Formula	Case	Method	Remark	Result
amorphous SiO2 surface with 4.1 OH groups per nm²	band of the Si-O stretch of OH bonded to Si (mixed with the motion of the slab's own bonds; the lower in wavenumber of 2 such; one mode per cell) at the reacting site before the step O-H* + O-SiH3* → (O)2SiH2* + H2 (earlier: SiH3(NiPr2) binds at O-H and loses NiPr2 as HNiPr2), simulation cell of 1.5 nm²	DFT (PBEsol)	not checked against measurements; one small patch, and a learned potential made the glass; rough, from few k-points	infrared intensity (per cell, summed over both in-plane directions) 600 km/mol
H-terminated Si(111) (one H per surface Si atom)	band of the antisymmetric deformation of CH3 bonded to C (mixed with the scissor of CH2 bonded to C and N; 7 modes per cell) at the reacting site after the step Si-H* + Hf(NEtMe)4 → Si-Hf(NEtMe)3* + HNEtMe, simulation cell of 1.2 nm²	r²SCAN+rVV10	not checked against measurements; this method's intensities are noisy on Si and Ge, and weak ones by twofold or more; the product may have lower forms	infrared intensity (per cell, field normal to the surface) 0.9 km/mol
fluorinated α-Al2O3(0001), with 15.3 bridging F per nm²	band of the antisymmetric Al-F stretch of F bonded to two Al (mixed with the skeletal bend at Al bonded to three F and three O; the higher in wavenumber of 2 such; one mode per cell), simulation cell of 1.4 nm²	r²SCAN+rVV10	not checked against measurements	infrared intensity (per cell, field normal to the surface) 65 km/mol
hydroxylated (-111) face of monoclinic-phase HfO2 with singly coordinated OH at 2.3 nm⁻² and bridging OH at 2.3 nm⁻²	band of the bend of OH bonded to two Hf (the 3rd highest in wavenumber of 4 such; one mode per cell) at the reacting site before the step (O)2HfCl2* + H2O → (O)2HfCl(OH)* + HCl (earlier: HfCl4 binds at O-H and loses Cl as HCl, then the grafted group loses Cl as HCl to another O-H), simulation cell of 1.3 nm²	r²SCAN+rVV10	not checked against measurements	infrared intensity (per cell, field normal to the surface) 21 km/mol
β-Si3N4(0001) with 6.0 NH2/nm² and 6.0 NH/nm²	band of the Si-N stretch of NH2 bonded to Si (mixed with the motion of the slab's own bonds; one mode per cell) at the reacting site after the step N-H* + HfCp(NMe2)3 → N-Hf(C5H5)(NMe2)2* + HNMe2, simulation cell of 1.5 nm²	r²SCAN+rVV10	not checked against measurements; the product may have lower forms	infrared intensity (per cell, field normal to the surface) 1.0 km/mol
bare AlN(10-10)	band of the Mo-N stretch of N bonded to two Al and Mo (one mode per cell) at the reacting site after the step MoO2Cl2 → MoO2Cl* + Cl*, simulation cell of 0.9 nm²	DFT (PBEsol)	not checked against measurements; the product may have lower forms	infrared intensity (per cell, field normal to the surface) 150 km/mol
H-passivated Ge(100)-2×1 surface made up of H–Ge–Ge–H dimers	band of the rock of CH2 bonded to C and N (mixed with the rock of CH3 bonded to C; the lower in wavenumber of 2 such; 2 modes per cell) at the reacting site after the step Ge-H* + Hf(NEtMe)4 → Ge-Hf(NEtMe)3* + HNEtMe, simulation cell of 1.3 nm²	DFT (PBEsol)	not checked against measurements; the product may have lower forms; rough, from few k-points	infrared intensity (per cell, summed over both in-plane directions) 2.0 km/mol
uncovered (110) face of molybdenum	band of the symmetric Mo-N stretch of NH2 bonded to two Mo (mixed with the skeletal bend at Mo bonded to 10 Mo and N; one mode per cell) at the reacting site after the step NH3 → NH2* + H* (NH3 dissociates at a bond to H), simulation cell of 1.1 nm²	rev-vdW-DF2	not checked against measurements; the product may have lower forms	infrared intensity (per cell, field normal to the surface) 0.6 km/mol
GaN(0001), with NH2 on three in four of the top Ga atoms and NH3 on the rest	band of the wag of NH2 bonded to Ga (mixed with the torsion of NH3 bonded to Ga; torsion of NH2 bonded to Ga; the 3rd highest in wavenumber of 3 such; 2 modes per cell), 1.0 nm² cell	DFT (PBEsol)	not checked against measurements; the slab has an unscreened polarization field	infrared intensity (per cell, field normal to the surface) 0.0 km/mol